{"formula": "TaNbSi", "sg": "#69", "xc": "HSE06", "DOS near EF (about ±0.2 eV) [states/eV per atom]": 0.403}
{"formula": "CsCl-type NiAl", "xc": "MS-PBEl", "DOS near EF (about ±0.2 eV) [states/eV per atom]": 0.413, "average vF [10⁵ m/s]": 7.031}
{"formula": "Pd2PtSn", "sg": "#123", "case": "under biaxial strain of -3% in the (001) plane", "xc": "r2SCAN", "remark": "doubtful: the average over energy may be far from the value at the Fermi level itself, and can even change the other way", "DOS near EF (about ±0.2 eV) [states/eV per atom]": 0.250}
{"formula": "MgP3", "sg": "R-3m", "xc": "r2SCAN", "DOS near EF (about ±0.2 eV) [states/eV per atom]": 0.280}
{"formula": "LaCu3B", "sg": "Pm-3m", "case": "on the lattice of LaRh3B", "xc": "PBEsol", "DOS near EF (about ±0.2 eV) [states/eV per atom]": 0.562}
{"formula": "Be4IrTl", "sg": "#216", "xc": "r2SCAN", "DOS near EF (about ±0.2 eV) [states/eV per atom]": 0.173}
{"formula": "Ca2CuSi", "sg": "#225", "case": "with the lattice vectors of Ca2AgSi", "xc": "TM", "DOS near EF (about ±0.2 eV) [states/eV per atom]": 0.448, "average vF [10⁵ m/s]": 5.132}
{"formula": "HfSnSe4", "sg": "#12", "xc": "rVV10", "DOS near EF (about ±0.2 eV) [states/eV per atom]": 0.318}
{"formula": "D022 NbAl3", "sg": "#139", "case": "under biaxial strain of -0.8% in the (110) plane", "xc": "SCAN+rVV10", "DOS near EF (about ±0.2 eV) [states/eV per atom]": 0.141, "E_strain [meV per atom]": 2.273, "direction-averaged in-plane stress σip (positive for tension) [GPa]": -2.830}
{"formula": "Co3In2Ge", "sg": "#65", "xc": "PBEsol", "DOS near EF (about ±0.2 eV) [states/eV per atom]": 0.701, "polycrystalline shear modulus in the Voigt-Reuss-Hill approximation [GPa]": 56.65, "Young's modulus (Voigt–Reuss–Hill average) [GPa]": 151.3, "ν_VRH": 0.336, "aggregate compressional wave velocity VP [km s⁻¹]": 4.865, "transverse wave speed cT in a polycrystalline solid [km s⁻¹]": 2.420}
{"formula": "NiCu5", "sg": "#10", "xc": "BEEF-vdW", "DOS near EF (about ±0.2 eV) [states/eV per atom]": 0.408}
{"formula": "IrSnTe4", "sg": "#12", "case": "uniaxial [001] strain of +3%", "xc": "HSE06", "DOS near EF (about ±0.2 eV) [states/eV per atom]": 0.348, "E_strain [meV per atom]": 7.516, "applied uniaxial stress (σ > 0 for tension) [GPa]": 2.889}
{"formula": "MoSi", "sg": "#198", "xc": "PBEsol+SOC", "DOS near EF (about ±0.2 eV) [states/eV per atom]": 0.673}
{"formula": "LiPtIn2", "sg": "#225", "xc": "LDA (VWN)", "DOS near EF (about ±0.2 eV) [states/eV per atom]": 0.251, "average vF [10⁵ m/s]": 10.86}
{"formula": "La2Sc3P4As", "sg": "#44", "case": "under biaxial strain of +1.6% in the (010) plane", "xc": "SCAN", "DOS near EF (about ±0.2 eV) [states/eV per atom]": 0.076}
{"formula": "BaMg2Si2", "sg": "#139", "xc": "LDA", "DOS near EF (about ±0.2 eV) [states/eV per atom]": 0.298}
{"formula": "YPd", "sg": "Cmcm", "xc": "WC", "DOS near EF (about ±0.2 eV) [states/eV per atom]": 0.680, "average vF [10⁵ m/s]": 4.746}
{"formula": "NaS2F2", "sg": "C2/m", "xc": "LDA", "DOS near EF (about ±0.2 eV) [states/eV per atom]": 0.074, "polycrystalline shear modulus in the Voigt-Reuss-Hill approximation [GPa]": 18.54, "Young's modulus (Voigt–Reuss–Hill average) [GPa]": 48.34, "ν_VRH": 0.304, "aggregate compressional wave velocity VP [km s⁻¹]": 4.865, "transverse wave speed cT in a polycrystalline solid [km s⁻¹]": 2.582}
{"formula": "hexagonal TiB2", "case": "under biaxial strain of -1.2% in the (10-10) plane", "xc": "r2SCAN", "DOS near EF (about ±0.2 eV) [states/eV per atom]": 0.123, "E_strain [meV per atom]": 5.165, "direction-averaged in-plane stress σip (positive for tension) [GPa]": -8.300}
{"formula": "ZrNi4Ag", "sg": "F-43m", "case": "+2.4% biaxial strain in the (001) plane", "xc": "PBEsol", "DOS near EF (about ±0.2 eV) [states/eV per atom]": 0.715, "intraband plasma frequency ωp (isotropic average) [eV]": 3.474, "basal-plane Drude plasma energy ħω_p [eV]": 3.412, "intraband plasma energy for polarisation parallel to the c axis [eV]": 3.595, "mean ρ0 × λ over crystal directions [10⁻¹⁶ Ω m²]": 12.56, "ρλ figure of merit for basal-plane transport [10⁻¹⁶ Ω m²]": 12.94}
{"formula": "Zr6AuAg", "sg": "#200", "xc": "LDA", "DOS near EF (about ±0.2 eV) [states/eV per atom]": 1.208}
{"formula": "Nb2MoRu", "sg": "#123", "xc": "r2SCAN", "DOS near EF (about ±0.2 eV) [states/eV per atom]": 0.374, "average vF [10⁵ m/s]": 6.308, "polycrystalline shear modulus in the Voigt-Reuss-Hill approximation [GPa]": 106.3, "Young's modulus (Voigt–Reuss–Hill average) [GPa]": 278.0, "elastic stiffness coefficient c11 [GPa]": 372.0, "elastic stiffness coefficient c12 [GPa]": 207.2}
{"formula": "PtNiCuAl3", "sg": "P3m1", "xc": "vdW-DF-C09", "DOS near EF (about ±0.2 eV) [states/eV per atom]": 0.253}
{"formula": "Ag2In", "sg": "#63", "case": "under biaxial strain of -0.75% in the (001) plane", "xc": "v2-sregTM", "DOS near EF (about ±0.2 eV) [states/eV per atom]": 0.283}